Simulation summary

Q: What does r2SCAN give for ZnMn2 in Cmcm?
A: The E_f is -0.07 eV/atom.

Q: What does r2SCAN give for Sc2GeSe in Pmmn?
A: The E_f is -1.42 eV/atom.